Simulation summary

| Formula | Symmetry | System | Method | Theoretical electronic band gap [eV] |
|---|---|---|---|---|
| Sc2Ni2B8H | Amm2, orthorhombic | NM calculation | r2SCAN | 0.00 |